Simulation summary

Within hybrid DFT (HSE06), orthorhombic Ag₂AsS₃ (Imm2) is found to have a calculated band gap of 0.00 eV.

Within DFT (r2SCAN), the Ge_Si defect in orthorhombic La₅Si₂Sb (Fmmm) (1 out of 8) is found to have a density of states within about 0.4 eV of the Fermi level of 1.092 states/eV per atom.

monoclinic SnTaO₃ (C2) was studied in AM05 (remark: doubtful: it includes the strain energy of another functional's geometry), where its formation energy equals -2.15 eV/atom.

Within HSEsol, a (101̄0) slab of trigonal NaIrS₂ (P3̄m1) (film 15.7 angstroms in thickness) is found to have a calculated band gap of 1.16 eV.